Computed values

compound; space group; functional; remark; result
Br4GdK; P2/m; r2SCAN+rVV10; -; "maximum local magnetic moment 6.97 μB; magnetization 0.00 T; energy of the lowest non-ferromagnetic order relative to the ferromagnetic state -1 meV per magnetic atom"
Rb3W2Co4As6; I4/mmm; r2SCAN meta-GGA; the magnetic order is undecided; "maximum local magnetic moment 0.58 μB; magnetization 0.00 T; magnitude of the spin polarisation of the Fermi-level density of states 0.0 %; energy of the lowest non-ferromagnetic order relative to the ferromagnetic state -3.6 meV per magnetic atom"